First-principles data

| Compound | Space group | System | Theory | Remark | Result |
|---|---|---|---|---|---|
| HgSe4Zn3 | Pmn21, no. 31 | (100) face | DFT (r2SCAN) | - | surface energy 0.3 J/m² |
| BiNb5 | Cmmm, no. 65 | (010) face | DFT (r2SCAN) | - | work function 3.9 eV |
| LiTiGa6 | P4/mmm | spin-orbit: if heavy | DFT (r2SCAN) | - | phonon-limited resistivity at 300 K along the best direction in r2SCAN, with any correction for spin-orbit coupling 22.90 μΩ cm; ratio of the highest to the lowest resistivity by direction in r2SCAN, with any correction for spin-orbit coupling 1.16; phonon-limited resistivity at 77 K by Ziman's formula 4.23 μΩ cm; rise of the phonon-limited resistivity with temperature at 300 K in r2SCAN, with any correction for spin-orbit coupling 0.358 % per K; Drude lifetime of the electrons at 300 K in r2SCAN, with any correction for spin-orbit coupling 6.1 fs; plasma energy in r2SCAN, with any correction for spin-orbit coupling 5.64 eV |
| CHgY3 | Imma, no. 74 | - | DFT (r2SCAN) | - | density 6.84 g/cm³; energy above competing phases -55 meV/atom; cohesive energy 4.65 eV/atom; states at Fermi level 0.69 per eV per atom |
| CPbTh2 | P63/mmc, no. 194 | spin-orbit: if heavy | the Boltzmann equation for a metal (r²SCAN, scaled by Ziman's formula, with PBEsol's spin-orbit correction) | - | phonon-limited resistivity at 77 K by Ziman's formula in r2SCAN, with any correction for spin-orbit coupling 18.62 μΩ cm |
| AlInN2Ti4 | P-3m1, no. 164 | - | Boltzmann equation in r²SCAN | without scattering by electrons; metallic, and in good metals electrons carry most of the heat; the lattice part leaves out scattering by electrons, so may be too high | ratio of the lattice thermal conductivity in r2SCAN at 300 K in the best direction to that in the worst 4.75; lattice thermal conductivity in r2SCAN at 300 K in the worst direction 5.78 W/(m K); mean lattice thermal conductivity at 300 K by the Boltzmann equation in r2SCAN 20.22 W/(m K) |
| brownmillerite In2O5Sr2 | - | - | evGW0 | - | calculated band gap 3.1 eV |
| B2 rhodium aluminide | - | - | DFT (r2SCAN) | - | net magnetic moment 0.0 μB per atom |